Calculated properties

a 5-layer stack of InSe in AbbA BccB CaaC BccB AbbA stacking, sites lettered from the bottom, anions in capitals by HSE06 on r2SCAN+rVV10 geometries (remark: not checked against measurements) → E_CBM(Γ) − E_vac (top side) -4.456 eV, layer 1 contribution to the CBM (layers counted from the bottom) 12 %, layer 2 contribution to the CBM (layers counted from the bottom) 23 %, layer 3 contribution to the CBM (layers counted from the bottom) 29 %, layer 4 contribution to the CBM (layers counted from the bottom) 23 %, layer 5 contribution to the CBM (layers counted from the bottom) 12 %
a 5-layer stack of H-MoTe2 in AbA BcB AbA BcB CaC stacking, sites lettered from the bottom, anions in capitals by HSE06 on r2SCAN+rVV10 geometries (remark: not checked against measurements) → CBM at 0.60 of Γ→K vs. vacuum (top surface) -3.876 eV, layer 1 contribution to the CBM (layers counted from the bottom) 11 %, layer 2 contribution to the CBM (layers counted from the bottom) 24 %, layer 3 contribution to the CBM (layers counted from the bottom) 40 %, layer 4 contribution to the CBM (layers counted from the bottom) 20 %, layer 5 contribution to the CBM (layers counted from the bottom) 4 %